Computed values

Within GGA-PBE, the (100) surface of NiCu2Zn in P4/mmm (no spin) is found to have a surface formation energy of 1.64 J/m2.